Formula  Theory  Remark  Crossing barrier from the upper face to the lower face, with the landed adatom as initial state [eV]  Eb(bottom→top) through the sheet, referenced to the landing site [eV]
one Pb atom on free-standing monolayer 1H-WSe2 with two neighbouring Se vacancies in the upper face  r2SCAN+rVV10  not checked against measurements  5.95  3.88
single Zr atom on freestanding 1T-ZrS2 monolayer with one S vacancy in the top S layer  r2SCAN+rVV10  not checked against measurements; a trap on the path costs more to leave  1.32  2.04